Calculated properties

compound	space group	theory	width of hyperbolic range [eV]	mean interband ε2 from 800 to 2500 nm
PtVB	#63	DFT (r2SCAN)	0.00	43
Bi₄Pd₅	#12	DFT (r2SCAN)	0.00	53
BiAu₆AgBa₂	#12	DFT (r2SCAN)	0.00	29
Sn₃InMg₅	#193	DFT (r2SCAN)	0.00	81
CuSc₂Si	#38	DFT (r2SCAN)	0.00	31
Ga₂MnMg	#123	DFT (r2SCAN)	0.00	49
Sn₂Zn₂La	#139	DFT (r2SCAN)	0.34	43
Zn₂CuNi	#59	DFT (r2SCAN)	0.00	20
BiGaIn₂	#11	r2SCAN+rVV10	0.00	86
AlIn₂Au₄Ba	#166	DFT (r2SCAN)	0.06	39
RhCa₃Ba	#44	DFT (r2SCAN)	0.00	32
Zr5RuRh4	P4/mmm	DFT (r2SCAN)	0.00	27